Crystal  Symmetry  Case  Method  Remark  Result
MnSnF$_6$  No. 225  -  r2SCAN+SOC  not the ground state  electron band mass 0.54 m_0
NbTaAl  No. 74  on the lattice of NbWAl  r²SCAN  without LO-TO splitting  top zone-centre optical mode 536 cm-1
H$_5$NI$_2$  No. 44  -  PBEsol+D3(BJ)  -  V/N 17.7 Å^3/atom
Ni$_7$Zn  No. 225  -  OFR2  -  magnetic moment 0.41 Bohr magnetons per atom
CaO$_2$  No. 71  -  LDA  -  V/N 12.0 Å^3/atom
Rb$_2$Li$_2$PbO$_4$  No. 12  -  optB88-vdW  -  V/N 15.1 Å^3/atom
TaNbW$_3$  No. 107  -  PBEsol  -  DOS within ~0.2 eV of E$_F$ 0.491 states/eV per atom; Voigt–Reuss–Hill shear modulus 110.2 GPa; polycrystalline Young's modulus (Hill) 290.9 GPa; single-crystal elastic constant C11 452.1 GPa; single-crystal elastic constant C12 173.2 GPa; single-crystal elastic constant C13 184.1 GPa
ordered GaP$_{0.5}$As$_{0.25}$Sb$_{0.25}$  No. 156  -1% uniaxial strain along [1-100]  PET-OMat-S (machine-learned potential)  without LO-TO splitting  top zone-centre optical mode 343 cm-1
LuScS$_2$BrCl  No. 25  -  LDA  -  enthalpy of formation -2.17 eV/atom
PbGe$_2$Si$_2$  No. 44  -  r2SCAN-L  -  enthalpy of formation 0.22 eV/atom
rocksalt ZnO  No. 225  +5.4% shear strain between [110] and [001]  PBEsol  -  energy difference ΔE with respect to the unstrained lattice 7.488 meV atom⁻¹; shear stress 4.570 GPa
K$_2$CaHfS$_4$  No. 10  -  r²SCAN  -  enthalpy of formation -1.92 eV/atom
SnSiP2  I-42d  on the lattice of ZnSiP2  HSE03  -  computed energy band gap 0.00 eV
ZnSbSe$_2$S  No. 2  -  r2SCAN+D4  -  enthalpy of formation -0.27 eV/atom
NbMo$_2$AlC$_2$  No. 194  -  WC  -  DOS within ~0.4 eV of E$_F$ 0.527 states/eV per atom
KNaCdTe$_2$  No. 119  -  HSE12  -  computed energy band gap 1.99 eV